Calculated properties

With RPBE, we obtain for the C_S–v_W center in 2H-WS2 [P6_3/mmc] (2H polytype, at the measured lattice, charge -2, C1 symmetry, local vibrational mode: the highest of 4) a harmonic vibrational frequency of 761 cm-1.
With r2SCAN, we obtain for a Zn atom (bonded to 4 O at 2.00 to 2.08 Å) in a-InZnO (In:Zn = 1:1) (no defects, quench #6) (remark: such values missed their lab check; a learned potential made the glass) a ⁶⁷Zn NQCC (C_Q) of 24.9 MHz and a quadrupolar asymmetry parameter ηQ of 0.35.
With rev-vdW-DF2//r2SCAN+rVV10, we obtain for the reaction CCl4(g) → CCl3* + Cl* (dissociative adsorption; CCl3 goes to the P atom and Cl to the In atom) at the two atoms of one dimer (bare In and bare P) on bare InP(001)(2×4) mixed-dimer surface (2.77 nm² surface cell) (remark: r2SCAN+rVV10 missed its lab check on barriers) a forward reaction barrier from the adsorbed state of 0.32 eV, an ETS − E(separated reactants) of -0.06 eV, a backward reaction barrier of 2.11 eV and a max(Ej − Ei) over all states i and later states j of the reaction path of 0.32 eV.
Calculations on a surface Ru atom (bonded to 9 Ru, and to C and Hf of the adsorbate; 0.1 Å above the adsorbate-free surface's top heavy atom) beside intact adsorbed HfCp2Cl2 on bare Ru(0001) (coverage 0.99 per nm²) with PBEsol ΔSCF on r2SCAN+rVV10 geometries (remark: its lab check passed, but had no case like this; partly dissociated, with a bond stretched by over 18%) yield a Ru 3d5/2 binding energy (referenced to the Fermi level, calibrated to one measured line) of 279.69 eV and a Ru 3d5/2 chemical shift referenced to the substrate's own Ru 3d5/2 line of -0.30 eV.
Calculations on an H on metal at interstitial H (charge -1) in a-GaZnO (Ga:Zn = 1:1) with HSE06 on r2SCAN geometries (remark: such values missed their lab check, which had only other elements; a learned potential made the glass; some sites aren't minima in HSE06; some sites include a lasting rearrangement of the glass; most sites probably have a lower form) yield an unsigned quadrupolar coupling C_Q of the ²H nucleus, average of 34 sites of 0.065 MHz, a minimum magnitude of the ²H quadrupolar coupling constant C_Q over 34 sites of 0.036 MHz, a max abs(C_Q) for ²H over 34 sites of 0.095 MHz, a variability (1 SD) in the magnitude of the ²H QCC (C_Q) across 34 sites of 0.017 MHz, an average absolute quadrupolar coupling constant C_Q of H-2, 3 sites bonded to 1 Ga of 0.075 MHz and a mean magnitude of the nuclear quadrupole coupling constant C_Q of ²H over the 9 sites bonded to 1 Ga and 1 Zn of 0.070 MHz.
Calculations on the N_O–N_O center in alpha-quartz GeO2 [P3_121] (charge state -1, total spin 1/2, approximate point group C1) with DD-PBE0 on HSE06 geometries (remark: this charge is never the stable one) yield a summed spin population Σρ(Ge) of 0.01 electrons, a summed spin population Σρ(N) of 0.96 electrons and a summed spin population Σρ(O) of 0.04 electrons.
With r2SCAN-D4//ωB97X-D3(BJ), we obtain for the gas-phase dissociative ionization e⁻ + Ge(dmae)2 → Ge(dmae) + dmae⁺ (rearranged) + 2 e⁻ (dmae: 2-dimethylaminoethoxo) (remark: not checked against measurements) a 0 K thermochemical threshold energy of 8.80 eV.
With HSE06 on r2SCAN geometries, we obtain for an O atom (bonded to 3 Ga at 1.84 to 2.08 Å) (the lower in coupling of 2 such) in amorphous In-Ga oxide (In:Ga = 1:5) (defect-free, quenched sample 8) (remark: such values missed their lab check; a learned potential made the glass) a ¹⁷O quadrupolar coupling constant C_Q of 4.79 MHz.
With r2SCAN, we obtain for interstitial Sb in MoSi2 [I4/mmm] (remark: not checked against measurements; may not be converged with the cell's size; it pushes an atom of Si off its site) a solution energy of Sb relative to bulk Sb of 7.65 eV.
With harmonic transition-state theory on r2SCAN+rVV10//rev-vdW-DF2, we obtain for the reaction Al(CH3CH(CH2)CH3)3* → Al(CH3CH(CH2)CH3)2* + CH3CH(CH2)CH3* on Al-terminated RuAl(100) precovered with 1.9 acac per nm² (1.61 nm² cell, acac: acetylacetonate) (remark: the same calculation in rev-vdW-DF2 missed its lab check on clean surfaces' barriers; the barrier may be too high, as the path starts above the reactants' lowest state; any barrier to entering the layer is left out; only an estimate, as no saddle converged; may be too fast, as any rise to the separated fragments isn't counted) a log10 of the reactive sticking coefficient at 300 °C, neglecting site blocking by the layer of -2.3.
Calculations on the Hf_Si–F_i center in α-quartz SiO2 (total magnetic moment 0 μB for q = +1 and 1 μB for q = 0, metastable configuration at q = 0) with r2SCAN (remark: it has rearranged away from the named sites; the same atoms are lower as another defect; one vibration describes it poorly; one charge would lose its carrier to a band; such values missed their lab check) yield a ħΩ (charge +1, +1/0 configuration coordinate) of 25 meV and a ħΩ (charge 0, +1/0 configuration coordinate) of 26 meV.
With PBEsol on r2SCAN geometries, we obtain for an extra W atom in amorphous Zr2Al2O7 (charge +1, Fermi level at mid-gap, mean over cells' lowest sites) (remark: not checked against measurements; a learned potential made the glass) a solution energy referenced to bulk W of 3.21 eV and an E_sol vs. isolated W atom of -5.94 eV.
With harmonic transition-state theory on rev-vdW-DF2, we obtain for adsorbed HCO → adsorbed CO + adsorbed H on η2-CuAl(001) with Al/Cu termination, lattice axes labelled so that b < c < a (remark: this method missed its lab check on barriers) a log10(kf/s⁻¹) at 200 °C of 6.1, a log10(kf/s⁻¹) at 300 °C of 7.5, a log10(kf/s⁻¹) at 400 °C of 8.5 and a log10 of the reverse rate coefficient in s⁻¹ per surface site at 300 °C, for unit coverages of the reacting species of 11.5.
Calculations on the gas-phase ligand exchange SiH(N(CH3)2)3 + AlCl3 → SiHCl(N(CH3)2)2 + Al(N(CH3)2)Cl2 with ωB97X-D3(BJ) yield a Si-Cl bond length in the first product (bond formed by the reaction) of 2.08 angstrom, a Si–Cl Mayer bond order in the first product (new bond) of 1.10, a Hirshfeld charge of Si in the first product of 0.40 e, a new Al–N bond length in the second product of 1.75 angstrom, a Mayer's bond order for the new aluminum-nitrogen bond in the second-listed product of 1.25 and a Hirshfeld atomic charge of Al in the second reaction product of 0.55 e.
With r2SCAN+rVV10, we obtain for a gain peak (mostly the antisymmetric N-C stretch of CH3 bonded to N) in the infrared difference spectrum (after less before, reacting groups only, field normal to the surface, 20 cm-1 line width) of the step O-H* + Hf(NMe2)4 → O-Hf(NMe2)3* + HNMe2 on hydroxylated MgO(111) at a bridging-OH coverage of 13.1 per nm² (cell area 0.9 nm²) (remark: such values missed their lab check in r2SCAN+rVV10; the product may have lower forms) a harmonic frequency of 1153 cm-1.
Calculations on an In atom (bonded to 4 O and 1 H; to 5 O without the defect; 2.13 Å from the defect) at an O vacancy holding one H (charge +1; as H on metal; the missing O was bonded to 3 In; nearest metals In at 2.0 Å, In at 2.1 Å, In at 2.4 Å, Ga at 3.1 Å and Zn at 3.3 Å) in amorphous In-Ga-Zn oxide (In:Ga:Zn = 2:3:1) with HSE06 on r2SCAN geometries (remark: such values missed their lab check, which had only other elements; a learned potential made the glass) yield a C_Q(¹¹⁵In) of 113 MHz.
With HSE06, we obtain for N on Si's site with added H near the interface of SiO2 on Si0.75Ge0.25(001) strained to Si (2.4 Å from interface 1 on the Si0.75Ge0.25 side) (remark: one site in one model; includes a wider rearrangement of the stack; not checked against measurements) a passivation reaction energy relative to H2 molecules, with the Fermi level at Si0.75Ge0.25 midgap (negative if exothermic) of -0.18 eV.
With PBEsol ΔSCF on HSE06 geometries, we obtain for an O atom (bonded to 1 H at 0.96 Å and 1 Ge at 1.73 Å with an angle of 117°; bonded to the added H; 2.0 Å into the amorphous GeO2 from the interface) at interstitial H (charge -1; 2.6 Å into the amorphous GeO2 from the interface) in a stack of GeO2-covered Ge(001) (remark: atoms' shifts narrowly missed their lab check; one small model of the interface; atoms move off their sites; the H stays a proton, with its electrons on the stack's own atoms) an O 1s core-electron binding energy shift (ΔCEBE), zeroed at the interior average of the amorphous GeO2 film without the defect of 0.29 eV, an O 1s core-level shift in the initial-state approximation, relative to the average for atoms inside the amorphous GeO2 in the absence of the defect of -0.01 eV and a core-hole relaxation contribution to the O 1s chemical shift vs. the defect-free a-GeO2 interior average of 0.30 eV.
With HSE06 on r2SCAN+rVV10 geometries, we obtain for rock salt AlN with In on 12.5% of the cation sites and Gd on 12.5% of the cation sites (stress-free, one quasi-random Al36In6Gd6N48 cell) (remark: this method missed its lab check; 4f levels left out) a computed band gap (counting any defect levels) of 3.6 eV.
Calculations on Ti-doped antipolar orthorhombic Pbca HfO2 with 6.25% of the cation sites occupied by Ti (in-plane cell vectors of the polar phase's (001) plane scaled by +1% biaxial strain, own orientation of lowest energy, one special quasi-random Hf30Ti2O64 cell) with PBEsol (remark: not checked against measurements) yield a pseudocubic short-axis length of 4.936 angstrom, an intermediate pseudocubic lattice parameter of 5.049 angstrom and a largest of the three pseudocubic cell lengths of 5.271 angstrom.
Calculations on initially bare tetragonal SrTiO3(001), TiO2-ended, after adsorbing 2.5 HF per nm² (1.21 nm² cell) with r2SCAN+rVV10 (remark: a rebuilt layer, which a real surface needn't reach) yield a ⟨q_Bader⟩, added H, CN_O = 1 of 0.59 e and an average H-O distance for added H with 1 bonded O neighbors of 0.966 angstrom.
With HSE06//r2SCAN+rVV10, we obtain for hydroxylated bixbyite Y2O3(111), with 3.1 bridging OH per nm², after replacing 1.0 OH per nm² by Br (1.94 nm² surface cell) a valence band edge of the top half of the slab, referenced to the vacuum level of -6.58 eV and a conduction band minimum of the slab's upper half relative to vacuum of -1.46 eV.
With r2SCAN+rVV10, we obtain for F-substituted OH/Si(111) (one OH atop each outermost Si, 5.2 OH per nm² replaced) (1.15 nm² surface cell) a ⟨q_Bader⟩, added F, CN_Si = 1 of -0.87 e and an average F-Si distance for added F with 1 bonded Si neighbors of 1.609 angstrom.
Calculations on the Cl_Te–H_i center in sphalerite-type CdTe (charge state 0) with r2SCAN yield a Te Bader charge averaged over 4 atoms located 5.1 Å from the center of the defect of -0.58 e and a Cd Bader charge averaged over 2 atoms located 5.1 Å from the center of the defect of 0.59 e.
Calculations on one C atom captured by the Nb monovacancy in NbN [P-6m2] (1 N around C, host N atoms off their lattice positions, vacancy creation counted, CH4 precursor with H2 by-product, pure Nb reference) with r2SCAN+rVV10 on rescaled r2SCAN geometries (remark: not checked against measurements) yield a solution energy without ZPE correction of 8.10 eV and a solution energy including r2SCAN zero-point energy of 7.57 eV.
Calculations on an O atom (bonded to 1 Ga and 2 Zn; 3.02 Å from the defect) at interstitial H (charge -1; as a hydroxyl; nearest metals Zn at 2.3 Å, Zn at 2.4 Å, Zn at 2.6 Å, Zn at 2.7 Å and Ga at 3.0 Å) in a-GaZnO (Ga:Zn = 1:2) with r2SCAN (remark: not checked against measurements; a learned potential made the glass; metals trap two of the electrons, and in HSE06 such forms are almost never as stable as charge +1; includes a lasting rearrangement of the glass; without the cell's charged background, about 0.2 eV higher per unit of positive charge; with the core hole its sign may differ) yield an initial-state contribution to the O 1s binding energy shift from the average over O atoms in the defect-free film of -0.11 eV and an initial-state ΔBE(O 1s) vs. the same atom without the defect of 0.18 eV.
Calculations on an O atom (bonded to 4 Zn; 2.57 Å from the defect) at an O vacancy holding two H (charge +2; as one H on metal and a hydroxyl; the missing O was bonded to 1 Ga and 3 Zn; nearest metals Ga at 1.7 Å, Zn at 2.1 Å, Zn at 2.1 Å, Zn at 2.3 Å and Zn at 3.4 Å) in amorphous Ga-Zn oxide (Ga:Zn = 1:5) with HSE06 on r2SCAN geometries (remark: such values missed their lab check; a learned potential made the glass) yield a ¹⁷O quadrupolar coupling constant C_Q of 2.72 MHz.
With r2SCAN-D4/SMD//B3LYP-D4 with no outer waters, we obtain for the aqueous equilibrium [Ru(C6H5N3)(H2O)5]³⁺ + C6H5N3 ⇌ [Ru(C6H5N3)2(H2O)4]³⁺ + H2O (ligand, in any protonation state: benzotriazole) (remark: the same calculation in ωB97M-V/SMD missed its lab check; the method's mean absolute error on like measurements is 10.1 log units) a log10 of the association constant at 25 °C of 8.6.
With binary-encounter-Bethe (BEB) theory on G0W0 levels//ωB97X-D3(BJ), we obtain for gaseous PHMe (name: hydrido(methyl)phosphorus) (remark: not checked against measurements) a total electron impact ionisation cross-section at 70 eV of 7.55 Å², a total electron impact ionisation cross-section at 100 eV of 7.08 Å², a total electron impact ionisation cross-section at 200 eV of 5.32 Å², a total electron impact ionisation cross-section at 500 eV of 2.99 Å² and a total electron impact ionisation cross-section at 1000 eV of 1.78 Å².
Calculations on a Zn atom (in HOZn; bonded to O, and to 2 O of the surface) of the adsorbed product of the step O-ZnEt* + OH → O-Zn(OH)* + Et (earlier: ZnEt2 binds at O-H and loses Et as C2H6) on hydroxylated w-ZnO(0001) with a bridging OH coverage of 5.6 nm⁻² (coverage 0.92 × 10¹⁴ cm⁻²) with PBEsol ΔSCF on r2SCAN+rVV10 geometries (remark: its lab check passed, but had no case like this; the slab has an unscreened polarization field; the slab's own field lowers the top's lines by roughly 0.2 eV against the substrate's; its calibration, in a metal, may not carry over; the product may have lower forms) yield a Zn 2p3/2 binding energy (referenced to the vacuum level of the adsorbate-free surface, calibrated to one measured line) of 1024.94 eV.
Calculations on the metathesis reaction YCl3 + Zn(C2H5)2 → Y(C2H5)Cl2 + Zn(C2H5)Cl in the gas phase with CCSD(T)//ωB97X-D3(BJ) (remark: not checked against measurements) yield a ΔrH(298 K) of 64.5 kJ mol⁻¹.
With rev-vdW-DF2, we obtain for the reaction Co(tmeda)Cl2* → Co(CH3N(CH2)CH2CH2N(CH3)CH3)Cl2* + H* on Si-terminated CoSi2(111) precovered with 2.7 N(CH3)2 per nm² (1.49 nm² cell, tmeda: tetramethylethylenediamine) (remark: further bonds break past the saddle) a d(C–H) at the transition state for the bond being cleaved of 1.58 angstrom, an absolute value of the transition-state imaginary frequency, frozen slab of 1288 cm-1, a transition-state net Bader charge of the adsorbate of -1.09 e and a ZPE correction to the forward barrier of -0.19 eV.